Simulation summary

When lone zinc atom on a free-standing one-layer 1T-ZrS$_{2}$ membrane with two S vacancies, one in each face and as near each other as possible (at the saddle point for penetration through the sheet) is calculated with r2SCAN+rVV10, the shortest Zn-S distance is 2.52 Å.